Compound & Symmetry & Case & Theory & Remark & Result \\
\hline
Sn$_{5}$GeSiC$_{3}$ & #8 & - & PET-MAD-S 1.6 (machine-learned potential) & - & longitudinal speed of sound in a polycrystal 5.007 km/s; transverse speed of sound in a polycrystal 2.816 km/s; elastic Debye temperature 343.8 K \\
magnesium zirconate & #161 & - & DFT-HSE06 & - & calculated smallest direct gap 6.523 eV \\
PbCdSn$_{2}$S$_{4}$ & #12 & - & DFT-PBEsol & doubtful: the gap is so narrow that the bands may be inverted & electron effective mass 0.25 m_e \\
Li$_{6}$InSn & #187 & - & DFT-r2SCAN & - & density 3.053 g/cm³; mean distance to the nearest neighbour 2.893 Å; lattice constant a 5.982 Å; lattice constant c 4.830 Å; mean distance from the Li site to its 12 nearest neighbours 2.987 Å \\
ZnRhF$_{6}$ & #148 & +2.4% biaxial strain in the (0001) plane & DFT-r2SCAN & without LO-TO splitting & highest zone-center phonon 613 cm-1 \\
BaCu$_{2}$P$_{4}$ & #70 & - & DFT-PBEsol & doubtful: the gap is so narrow that the bands may be crossed or inverted & calculated smallest direct gap 0.445 eV \\
Ti$_{3}$Te$_{2}$Se & #155 & - & PET-OMat-S (machine-learned potential) & - & shear modulus (Hill average) 64.36 GPa; Young's modulus (Hill average) 157.9 GPa; elastic constant C11 149.4 GPa; elastic constant C12 53.97 GPa; elastic constant C13 64.30 GPa; elastic constant C33 219.8 GPa \\
NiAs-type aluminum arsenide & #194 & - & MACE-MPA-0 (machine-learned potential) & - & energy relative to the zinc blende structure 253.4 meV/atom \\
BeCu$_{2}$I$_{4}$ & #121 & - & DFT-PBEsol & - & formation energy -0.49 eV/atom \\
MgTiIrZn & #216 & - & DFT-r2SCAN & - & formation energy -0.50 eV/atom \\
MnAg2AuS4 & I-42m & +1% biaxial strain in the (001) plane, other dimensions held & DFT-HSE06 & - & magnetic moment 0.25 μB/atom \\
SrAu5 & F-43m & - & DFT-r2SCAN & - & formation energy -0.46 eV/atom \\
CuNi2Co & P4/mmm & - & DFT (LDA) & - & calculated band gap 0.00 eV \\
BaLaAl$_{2}$O$_{6}$ & #225 & - & DFT-HSE06 & - & volume 11.3 Å³/atom \\
Ag2CdSiS4 & I-42m & - & r2SCAN+SOC & - & formation energy -0.58 eV/atom \\
LiBaScSb$_{2}$ & #119 & - & MACE-MPA-0 (machine-learned potential) & - & lowest optical phonon at the zone centre (negative if imaginary) 48.27 cm⁻¹ \\